Compound & Case & Functional & Remark & Result \\
\hline
Ru(CO)$_4$ on CO/Ru(0001) at a precoverage of 7.9 CO/nm² & slab cell with a surface area of 1.02 nm² & rev-vdW-DF2 & a ligand is bound by another atom than usual & Bader net charge Q$_{ads}$ -0.45 e; Δφ on adsorption 0.10 eV; top harmonic vibrational frequency of the adsorbed species 2055 1/cm \\
Rh(CH$_2$CHCH$_2$)(CH$_2$CHCH)/Rh(100) & - & rev-vdW-DF2 & - & Bader net charge Q$_{ads}$ -0.37 e; ΔΦ$_{ads}$ at an area of 1.16 nm² per adsorbate -0.87 eV; top harmonic vibrational frequency of the adsorbed species 3012 1/cm \\